First-principles data

La<sub>2</sub>Te<sub>2</sub>S [R-3m, #166], (0001) biaxial strain, ε<sub>∥</sub> = +3%, ε<sub>⊥</sub> = 0 | MACE-MPA-0+D3(BJ) (machine-learned potential) | E<sub>strained</sub> − E<sub>unstrained</sub> 11.77 meV atom⁻¹ | mean in-plane stress σ<sub>∥</sub> (positive = tensile) 1.734 GPa
RuCoCuAl [P4mm], +4.5% shear strain between [001] and [110] | PET-OMat-S (machine-learned potential) | E<sub>strained</sub> − E<sub>unstrained</sub> 10.27 meV atom⁻¹ | shear stress 5.897 GPa
beta-V<sub>2</sub>Mg<sub>2</sub>O<sub>7</sub>, under biaxial strain of -3% in the (001) plane | GGA-PBEsol | E<sub>strained</sub> − E<sub>unstrained</sub> 12.13 meV atom⁻¹ | mean in-plane stress σ<sub>∥</sub> (positive = tensile) -5.420 GPa
C<sub>5</sub>N<sub>4</sub> [R3c, #161], +4.5% shear, axes [1-100] and [11-20] | rev-vdW-DF2 | E<sub>strained</sub> − E<sub>unstrained</sub> 0.818 meV atom⁻¹ | shear stress 0.405 GPa
LaIrAs [I41md], -1.5% uniaxial strain along [100] | GGA-PBEsol | E<sub>strained</sub> − E<sub>unstrained</sub> 1.100 meV atom⁻¹ | longitudinal stress in uniaxial tension (+) or compression (−) -1.125 GPa
Ca<sub>3</sub>SiO [Imma, #74], -1% uniaxial strain parallel to [100] | r2SCAN meta-GGA | E<sub>strained</sub> − E<sub>unstrained</sub> 0.925 meV atom⁻¹ | longitudinal stress in uniaxial tension (+) or compression (−) -1.306 GPa
Ir<sub>2</sub>Ta [Cmmm, #65], -4.5% uniaxial deformation along [100], cell otherwise fixed | PET-OMat-S (machine-learned potential) | E<sub>strained</sub> − E<sub>unstrained</sub> 46.85 meV atom⁻¹ | longitudinal stress in uniaxial tension (+) or compression (−) -22.57 GPa
SnPb<sub>3</sub>S<sub>4</sub> [C2/c, #15], -1.5% uniaxial strain parallel to [001] | r2SCAN meta-GGA | E<sub>strained</sub> − E<sub>unstrained</sub> 1.237 meV atom⁻¹ | longitudinal stress in uniaxial tension (+) or compression (−) -0.982 GPa
ZrSrO<sub>3</sub> [Cmcm, #63], +1.8% shear, axes [100] and [001] | PET-OMAD-S (machine-learned potential) | E<sub>strained</sub> − E<sub>unstrained</sub> 1.111 meV atom⁻¹ | shear stress 1.441 GPa
ZnSiO<sub>3</sub> [R32, #155], under biaxial strain of -1.5% in the (0001) plane | GGA-PBEsol | E<sub>strained</sub> − E<sub>unstrained</sub> 7.007 meV atom⁻¹ | mean in-plane stress σ<sub>∥</sub> (positive = tensile) -8.143 GPa
Ti<sub>2</sub>Hf<sub>4</sub>SiGe<sub>3</sub> [Amm2, #38], +2.4% uniaxial strain parallel to [100] | MACE-MPA-0 (machine-learned potential) | E<sub>strained</sub> − E<sub>unstrained</sub> 4.572 meV atom⁻¹ | longitudinal stress in uniaxial tension (+) or compression (−) 3.437 GPa
L10 IrTi, -0.8% uniaxial strain parallel to [001] | WC (remark: doubtful) | E<sub>strained</sub> − E<sub>unstrained</sub> 0.986 meV atom⁻¹
Li4UO5 [I4/m], +2.25% biaxial strain in the (001) plane, other dimensions held | GGA-PBEsol | E<sub>strained</sub> − E<sub>unstrained</sub> 5.267 meV atom⁻¹ | mean in-plane stress σ<sub>∥</sub> (positive = tensile) 3.511 GPa
Cd<sub>2</sub>GeSiN<sub>4</sub> [I-42m, #121], under biaxial strain of -1.5% in the (001) plane | PET-OMAD-S (machine-learned potential) | E<sub>strained</sub> − E<sub>unstrained</sub> 4.525 meV atom⁻¹ | mean in-plane stress σ<sub>∥</sub> (positive = tensile) -3.985 GPa
V<sub>2</sub>Sr<sub>3</sub>O<sub>8</sub> [C2, #5], (001) biaxial strain, ε<sub>∥</sub> = +1.6%, ε<sub>⊥</sub> = 0 | PET-OMAD-S+D3(BJ) (machine-learned potential) | E<sub>strained</sub> − E<sub>unstrained</sub> 3.740 meV atom⁻¹ | mean in-plane stress σ<sub>∥</sub> (positive = tensile) 2.695 GPa
AlGaScN<sub>3</sub> [P3m1, #156], +3.6% shear, axes [0001] and [11-20] | r2SCAN+rVV10 | E<sub>strained</sub> − E<sub>unstrained</sub> 5.164 meV atom⁻¹ | shear stress 4.713 GPa